Calculated properties

Compound  Symmetry  Case  Theory  Remark  Distance from the Gd atom to its nearest neighbour, N (charge +1) [Å]  Displacement of the Gd atom from the lattice site (charge +1) [Å]
YAl3N4  No. 8  gadolinium at the aluminum position, alloy with ordered site occupancy, 2a crystallographic site with 4 adjacent nitrogen atoms, 1.96 Å away on average  r2SCAN  this charge state isn't settled  2.21  0.05